formula  space group  functional  mean spins with what they induce (Cr) [μB]
LiCr3Cl8  R-3m  DFT-r2SCAN  3.66